Simulation summary

[HSE06] Sn4CuPd2 in C2/m, No. 12: density of electronic states g(E) within roughly 0.4 eV on either side of the Fermi level = 0.316 states/eV per atom
[LDA] ScCu9Al2 in C2/m, neutral Al vacancy, 36-atom cell: density of electronic states g(E) within roughly 0.4 eV on either side of the Fermi level = 0.451 states/eV per atom
[r2SCAN+rVV10+SOC] RuPdCaGe2 in I-4m2, No. 119, In(Pd), 1/5 substitution: density of electronic states g(E) within roughly 0.4 eV on either side of the Fermi level = 0.458 states/eV per atom
[r²SCAN] Nb4O5 in P4_2/nmc, No. 137, La(Nb), 1/16 substitution: density of electronic states g(E) within roughly 0.4 eV on either side of the Fermi level = 0.287 states/eV per atom
[PBEsol] InGa3N2As2 in Cmm2: density of electronic states g(E) within roughly 0.4 eV on either side of the Fermi level = 0.157 states/eV per atom
[HSE06] ZnAg2AsSe2S2 in C2, No. 5: density of electronic states g(E) within roughly 0.4 eV on either side of the Fermi level = 0.276 states/eV per atom
[WC] Al6CuAg in Fm-3m, No. 225, Mn(Cu), 1/4 substitution: density of electronic states g(E) within roughly 0.4 eV on either side of the Fermi level = 0.395 states/eV per atom, total spin moment ms of the cell = 2.776 μB, largest local magnetic moment (spin contribution) = 2.920 μB
[r²SCAN] Sn7Ge3Si4 in Cm, No. 8: density of electronic states g(E) within roughly 0.4 eV on either side of the Fermi level = 0.139 states/eV per atom
[r²SCAN] Pd23SiIn8 in I-4m2, No. 119: density of electronic states g(E) within roughly 0.4 eV on either side of the Fermi level = 0.395 states/eV per atom
[LDA] hexagonal nickel nitride, Al(Ni), 1/18 substitution: density of electronic states g(E) within roughly 0.4 eV on either side of the Fermi level = 0.609 states/eV per atom
[WC] Zn4Y3Sr in P4/mmm, No. 123, Ba(Sr), 1/4 substitution: density of electronic states g(E) within roughly 0.4 eV on either side of the Fermi level = 0.832 states/eV per atom
[WC] AgCo3 in Pmmn, No. 59: density of electronic states g(E) within roughly 0.4 eV on either side of the Fermi level = 1.141 states/eV per atom, spin polarization P close to the Fermi level = -73.23 %, largest local magnetic moment (spin contribution) = 1.763 μB
[PBEsol] BaPtZn in P63/mmc, Al substituting for Zn, 25% Al: density of electronic states g(E) within roughly 0.4 eV on either side of the Fermi level = 0.520 states/eV per atom
[PBEsol] Sn2TaTi3 in P-3m1, No. 164: density of electronic states g(E) within roughly 0.4 eV on either side of the Fermi level = 0.811 states/eV per atom
[r2SCAN+rVV10+SOC] Pd5ScS in P4/mmm, No. 123, Sc(i)×, cell size N_atoms = 28: density of electronic states g(E) within roughly 0.4 eV on either side of the Fermi level = 0.358 states/eV per atom
[OFR2] Ir2PdZn4 in I4/mmm, neutral Pd interstitial, 28-atom cell: density of electronic states g(E) within roughly 0.4 eV on either side of the Fermi level = 0.285 states/eV per atom
[r2SCAN+rVV10] Zn9Ru2La3 in C2/m, No. 12, La(i)×, cell size N_atoms = 28: density of electronic states g(E) within roughly 0.4 eV on either side of the Fermi level = 0.611 states/eV per atom
[r²SCAN] In4Ir4Ba3 in I-42m, No. 121, V(Ba)×, cell size N_atoms = 33: density of electronic states g(E) within roughly 0.4 eV on either side of the Fermi level = 0.646 states/eV per atom
[PBEsol] TaHf5C2 in P3m1, No. 156, N(C) (next to 3 Hf and 3 Ta), 5.56% N doping: density of electronic states g(E) within roughly 0.4 eV on either side of the Fermi level = 0.777 states/eV per atom
[PBEsol] Al7Cu2NiPt2 in Cm, No. 8, V(Cu)× (next to 5 Al and 3 Ni), cell size N_atoms = 36: density of electronic states g(E) within roughly 0.4 eV on either side of the Fermi level = 0.430 states/eV per atom
[HSE06] Al4IrCaSi2 in P4/mmm, No. 123, Mg(Ca), 1/4 substitution: density of electronic states g(E) within roughly 0.4 eV on either side of the Fermi level = 0.169 states/eV per atom
[r2SCAN+SOC] Zr2ScBa3O9 in P-3m1, No. 164, K(Ba) (site 2 of 2), 1/6 substitution: density of electronic states g(E) within roughly 0.4 eV on either side of the Fermi level = 0.675 states/eV per atom
[MS-B86bl] TaTi5Sb2 in P-4m2, No. 115: density of electronic states g(E) within roughly 0.4 eV on either side of the Fermi level = 1.322 states/eV per atom
[r²SCAN] Cu3BaS3 in Pm-3n, No. 223, Cu(S)×, cell size N_atoms = 28: density of electronic states g(E) within roughly 0.4 eV on either side of the Fermi level = 0.300 states/eV per atom